DFT results

- dichloro(tetramethylethylenediamine)cobalt adsorbed on bare Cu(111), coverage 1.14 per nm², intact: r²SCAN+rVV10 (remark: this method missed its lab check; partly dissociated, with a bond stretched by over 18%; at best metastable, as a reacted form is lower in r2SCAN+rVV10) ΔE_ads (negative means binding) -1.93 eV
- chlorine adatom on the (110) face of NiAl with both aluminum and nickel in the terminating layer: r²SCAN+rVV10//rev-vdW-DF2 (remark: the same calculation in rev-vdW-DF2 missed its lab check) binding energy to the surface (negative if bound) -3.45 eV, formation energy ΔEf with respect to gaseous HCl and H2 -1.18 eV
- Hf(OMe)4 adsorbed on bare monoclinic WO3(001), coverage 0.92 per nm², intact: ωB97M-V//r²SCAN+rVV10 (remark: not checked against measurements; partly dissociated, with a bond stretched by over 18%; counts from the monomer, though the vapour can be largely dimers) ΔE_ads (negative means binding) -2.63 eV
- BMe3 adsorbed on hydroxylated monoclinic ZrO2(-111), with 4.5 bridging OH per nm², coverage 0.75 per nm², intact: ωB97M-V//r²SCAN+rVV10 (remark: not checked against measurements; a bond of the surface opens) ΔE_ads (negative means binding) -1.17 eV
- C5Me5H adsorbed on α-cristobalite SiO2(101) with 4.9 single silanols per nm², molecular adsorption, coverage 0.61 nm⁻²: HSE06-D3//r²SCAN+rVV10 (remark: the same calculation in r2SCAN+rVV10 missed its lab check) ΔE_ads (negative means binding) -0.92 eV
- SiMe3(NHSiMe3) adsorbed on amorphous Al2O3 with 7.2 F per nm², molecular adsorption, coverage 0.45 nm⁻²: rev-vdW-DF2//r²SCAN+rVV10 (remark: not checked against measurements; one small patch, and a learned potential made the glass; the surface is metastable, as it has a lower form; a bond of the surface opens) ΔE_ads (negative means binding) -1.64 eV
- Hacac adsorbed on Co/Si-terminated CoSi(100), Hacac: acetylacetone (enol): rev-vdW-DF2 (remark: this method missed its lab check) binding energy to the surface (negative if bound) -1.64 eV, formation energy E_f with respect to gaseous CH4, H2O and H2 3.66 eV
- atomic F adsorbed on Al-terminated RuAl(100) precovered with 9.3 Al per nm², A = 1.07 nm²: optB88-vdW//rev-vdW-DF2 (remark: the same calculation in rev-vdW-DF2 missed its lab check on clean surfaces) binding energy to the surface (negative if bound) -5.53 eV, change in E_ads with respect to the pristine surface (positive = less strongly bound) 0.43 eV